Computed values

Formula	Symmetry	Case	Theory	Remark	Result	lab value
SrCaNI	R-3m	-	BEEF-vdW	without LO-TO splitting	highest Γ-point phonon frequency 420 cm⁻¹	-
C₃H₆N₁₀O₃	P1, No. 1	at 6 GPa	r2SCAN+D3(BJ)	-	directional harmonic mean hole mass ⟨1/m_h*⟩⁻¹ 1.772 mₑ	-
C₄H₆I₂N₂Zn	Cmcm, No. 63	-	MS1	doubtful	directional harmonic mean hole mass ⟨1/m_h*⟩⁻¹ 1.260 mₑ	-
Ag₂UO₄	I4/mmm, No. 139	-	r²SCAN	-	directional harmonic mean hole mass ⟨1/m_h*⟩⁻¹ 1.169 mₑ	-
SbSe2	C2	-	r2SCAN+D3(BJ)	-	directional harmonic mean hole mass ⟨1/m_h*⟩⁻¹ 0.246 mₑ	-
cadmoselite (CdSe)	-	+4.5% shear strain between [0001] and [11-20]	LAK	-	directional harmonic mean hole mass ⟨1/m_h*⟩⁻¹ 0.332 mₑ; strain energy per atom 2.622 meV/atom; τ_shear 0.610 GPa	unstrained CdSe (P63mc): hole mass = 0.6 m_e (density-of-states)
C₂N₂O₆S₂	C2/c, No. 15	at 1.5 GPa	PET-OMat-S+D3(BJ) (machine-learned potential)	without LO-TO splitting	highest Γ-point phonon frequency 1697 cm⁻¹	-
Co₂NiCu₃Sn₂	Pm, No. 6	-1% uniaxial strain along [001]	GGA-PBEsol	-	near-Fermi-level density of states (DOS, window half-width ≈ 0.2 eV) 0.752 states/eV per atom; spin polarization near E_F -35.39 %; largest local spin magnetic moment μ_spin 0.978 μB; strain energy per atom 0.672 meV/atom; longitudinal stress in uniaxial tension (+) or compression (−) -1.559 GPa	-
Ga₂Se₃S₂	Cm, No. 8	-	HSE	-	calculated electronic band gap 2.78 eV	-
HfZrW₂C₄	P2/m, No. 10	-	HISS	-	near-Fermi-level density of states (DOS, window half-width ≈ 0.2 eV) 0.206 states/eV per atom	-
NaLi₂Rh₃S₆	R3̄, No. 148	+1.6% uniaxial strain along [0001], other dimensions held	vdW-DF-cx	-	CBM effective mass 0.39 mₑ	-
Ge₃SeTe₂	P3̄m1, No. 164	-	HSE	-	calculated min. direct gap 0.533 eV	-
ZrNb₂CrC₄	R3m, No. 160	-	MVS	-	near-Fermi-level density of states (DOS, window half-width ≈ 0.2 eV) 0.282 states/eV per atom; spin polarization near E_F 15.43 %; largest local spin magnetic moment μ_spin 2.513 μB	-
CuInSn6	R-3	-3.6% uniaxial strain along [1-100], other dimensions held	LDA	-	calculated electronic band gap 0.00 eV	-
BaGdS2	R-3m	-	PET-OMat-S (machine-learned potential)	-	E_form -2.04 eV/atom	-
Hf₂STe₃	C2/m, No. 12	+2% biaxial strain in the (100) plane	r2SCAN+D3(BJ)	-	cell parameter a 17.53 Å; lattice parameter b 3.959 Å; c-axis length 13.65 Å; volumetric mass density 6.892 g cm⁻³; average nearest-neighbor distance 2.705 Å; d_min(Hf–first shell) 2.533 Å	-
Al5Ga3N8	C222	-	PET-OMat-S (machine-learned potential)	-	E_form -0.79 eV/atom	-
In₂AlGaS₄	C2, No. 5	-	LDA	-	calculated min. direct gap 0.667 eV	-
MnRhNiIn	Pmmm, No. 47	-	GGA-PBEsol	-	orbital magnetic moment of the most magnetic element 0.017 μB; shear modulus (VRH average) 69.30 GPa; VRH-averaged elastic modulus E 182.6 GPa; VRH Poisson's ratio 0.317; longitudinal acoustic velocity (polycrystalline average) 5.171 km s⁻¹; isotropic aggregate V_S 2.675 km s⁻¹	-
GeSiO4	P-421m	-	r²SCAN	-	CBM effective mass 0.37 mₑ	-
Rb₂CuNiCl₆	P3̄m1, No. 164	-1% biaxial strain in the (0001) plane	MACE-MPA-0 (machine-learned potential)	-	strain energy per atom 0.693 meV/atom; average in-plane stress (σ_xx + σ_yy)/2 (tensile > 0) -0.431 GPa	-
Ta5Ga6	Cmmm	at 5 GPa	GGA-PBEsol	-	atomic volume 15.6 Å³ per atom	-
TiPt₂S₃Se₃	P3m1, No. 156	-	vdW-DF-C09	-	atomic volume 19.7 Å³ per atom	-
RuPdNi2B2	Fmm2	-2.4% biaxial strain in the (010) plane	SCAN	-	calculated electronic band gap 0.00 eV	-
TiZr₂Cu	P4mm, No. 99	-	r²SCAN	-	volumetric mass density 6.530 g cm⁻³; average nearest-neighbor distance 2.791 Å; cell parameter a 3.103 Å; c-axis length 7.761 Å; mean Zr-site bond distance (CN = 14) 3.205 Å	-
W₂CrTe₄Se₂	P3m1, No. 156	-	r2SCAN+rVV10	-	atomic volume 24.8 Å³ per atom	-
La₂CoNiCu₂Si₄	P4mm, No. 99	+3% biaxial strain in the (110) plane	r²SCAN	-	atomic volume 17.0 Å³ per atom	-
CTe₂	Cmce, No. 64	-	rev-vdW-DF2	-	median optical excitation energy 1.791 eV	-
IrPO₂F₆	Cmmm, No. 65	-	r2SCAN+D3(BJ)	-	atomic volume 12.7 Å³ per atom	-
Sr₂CaCoS₆	P2₁/c, No. 14	on the lattice of Sr2CaIrS6	r²SCAN	-	Debye temperature Θ_D from the average sound velocity 303.9 K	-
Nb₃As₂	P4/m, No. 83	-	SevenNet-l3i5 (machine-learned potential)	-	atomic volume 17.7 Å³ per atom	-
NbSe₂Cl₂	-	2D sheet	LDA	-	ionization potential (IP) 5.48 eV	-